Calculated properties

formula  system  theory  remark  electric quadrupole coupling constant C_Q of the O-17 nucleus [MHz]  quadrupolar asymmetry
amorphous InGaZnO₄ generated with a cooling rate of 3 K/ps  O atom (bonded to 1 Ga and 2 Zn; 3.39 Å from the defect) at an O vacancy holding two H (charge 0; as two H on metals; the missing O was bonded to 3 Ga; nearest metals Ga at 1.6 Å, Ga at 2.1 Å, Ga at 2.8 Å, Ga at 2.9 Å and Zn at 3.3 Å)  r2SCAN  such values missed their lab check; a learned potential made the glass; includes a lasting rearrangement of the glass  -4.41  0.76